Calculated properties

single K atom on suspended single-layer 1H-WSe$_2$ with one V_Se in the top face by r2SCAN+rVV10 (remark: this method missed its lab check) → E$_{sheet}$ + E$_{free}$ atom − E$_{sheet}$+atom at the most stable site 2.44 eV, energy at the penetration transition state, referenced to the free atom 6.15 eV, lowest-energy-site energy with respect to bulk potassium -1.52 eV, formation energy of the pass-through transition state, referenced to bulk K 7.07 eV, energy of the lowest-energy site referenced to the adatom on the pristine sheet -1.22 eV, saddle-point energy for permeation through the sheet, relative to an adatom on the pristine sheet 7.37 eV
monoclinic ZrO$_2$, F–H defect pair ($\mathrm{F_{i}}$–$\mathrm{H_{i}}$), charge 0, C1 symmetry, local vibrational mode: the 2nd highest of 2, a bend or wag of H across its bond to O by r2SCAN (remark: the structure may be metastable in r2SCAN) → mode kinetic energy fraction on the defect H 0.83, fraction of the mode's kinetic energy on one O atom 0.97 Å from the defect H atom 0.10
bare Si(100), with buckled dimers (p(2×2)), O atom (bonded to C and Si, and to Si of the surface) of intact adsorbed Si(OEt)4, coverage 0.85 per nm² by PBEsol ΔSCF on r2SCAN+rVV10 geometries (remark: its lab check passed, but had no case like this; at best metastable, as a reacted form is lower) → O 1s core-electron binding energy (CEBE) from the adsorbate-free substrate's vacuum level on a scale anchored to one measured line 538.87 eV
Hf1 O4 Zr1 [Pc], vacancy–vacancy defect pair (VO–VO), polar orthorhombic phase, Hf and Zr in alternate (001) planes, charge -1, spin 1/2, on the O site with 2 Hf and 2 Zr at a mean 2.19 Å and the O site with 2 Hf and 2 Zr at a mean 2.19 Å, about C1 symmetry, nucleus: Zr with 6 O at 2.09 to 2.33 Å, 3.44 Å from the atom with the most spin by DD-PBE0 on HSE06 geometries (remark: hardly checked against measurements for such a metal; this charge is never the stable one; the orbital term is left out, and may be large; the isotropic part lacks core polarization) → b(⁹¹Zr) (axial hf coupling, A∥ = a + 2b) 1.83 MHz
low quartz (SiO$_2$), C–Cu defect pair ($\mathrm{C_{Si}}$–$\mathrm{Cu_{i}}$), charge 0, spin 1/2, about C2 symmetry, nucleus: O with 1 C at 1.28 Å and 1 Si at 1.67 Å, 2.82 Å from the atom with the most spin, mean of 2 alike by HSE06 → ¹⁷O isotropic hyperfine coupling constant -13.0 MHz, b(¹⁷O) in A∥ = a + 2b -5.44 MHz, integrated spin magnetization in the atom's Voronoi volume 0.017 electrons, net s-electron spin within the atom's projector augmented-wave sphere 0.001 electrons, p contribution to the site's PAW-sphere spin magnetisation 0.013 electrons
amorphous In-Ga-Zn-O (In:Ga:Zn = 1:1:4), Zn atom (bonded to 4 O; 2.49 Å from the defect) at interstitial H (charge -1; as a hydroxyl; nearest metals Zn at 2.5 Å, Zn at 2.6 Å, In at 2.7 Å, In at 2.8 Å and Zn at 2.9 Å) by r2SCAN (remark: not checked against measurements; a learned potential made the glass; it may ionize in a larger cell; metals trap two of the electrons, and in HSE06 such forms are almost never as stable as charge +1; without the cell's charged background, about 0.2 eV higher per unit of positive charge; with the core hole its sign may differ) → initial-state chemical shift of the Zn 1s binding energy from its mean in the defect-free film 0.29 eV, initial-state zinc 1s core-electron binding energy minus that of the same atom without the defect 0.28 eV
gas-phase reaction YCp2(SiMe3) → YCp2 + SiMe3 by ωB97M(2)//PBE0-D3(BJ) (remark: not checked against measurements) → bond-breaking enthalpy at 298 K 245.6 kJ mol⁻¹
pyrrolidine adsorbed on bare Cu(111), molecular adsorption, coverage 1.14 nm⁻² by r2SCAN+rVV10 (remark: this method missed its lab check) → E$_{slab}$+ads − E$_{slab}$ − E$_{ads}$,free -1.24 eV
amorphous In-Ga-Zn-O (In:Ga:Zn = 2:2:1), O atom (bonded to 2 In, 1 Ga and 1 Zn; 2.77 Å from the defect) at interstitial H (charge -1; as H on metal; nearest metals In at 1.8 Å, In at 2.0 Å, Ga at 2.8 Å, In at 3.1 Å and Zn at 3.2 Å) by LAK on r2SCAN geometries (remark: such values missed their lab check; a learned potential made the glass; usually not the lowest form at this charge) → C_Q (e²qQ/h) of ¹⁷O 3.09 MHz
amorphous In-Ga-Zn-O (In:Ga:Zn = 1:4:1), O atom (bonded to 2 Ga and 1 Zn; 3.92 Å from the defect) at interstitial H (charge -1; as a hydroxyl; nearest metals Ga at 2.4 Å, Ga at 2.4 Å, Ga at 2.4 Å, Ga at 2.5 Å and Ga at 2.8 Å) by r2SCAN (remark: such values missed their lab check; a learned potential made the glass; it may ionize in a larger cell; metals trap two of the electrons, and in HSE06 such forms are almost never as stable as charge +1) → C_Q (e²qQ/h) of ¹⁷O 4.74 MHz, EFG tensor asymmetry 0.42
gas-phase reaction MgCp2(NCMe) → MgCp2 + MeCN, NCMe: acetonitrile by PBE0-D3(BJ) → Mg-N bond distance to the departing ligand in the reactant complex 2.195 angstrom, total Mayer-Wiberg bond order to the leaving ligand 0.16, relaxed force constant of the cleaved bond, before cleavage 44 N/m, Σq_Bader over the atoms of the leaving ligand, reactant state -0.03 e, electronic dissociation energy to unrelaxed fragments 62 kJ mol⁻¹
gas-phase reaction AlMe2Cl + HF → AlMe2F + HCl by CCSD(T)//PBE0-D3(BJ) → ΔH_298K for the reaction -24.4 kJ mol⁻¹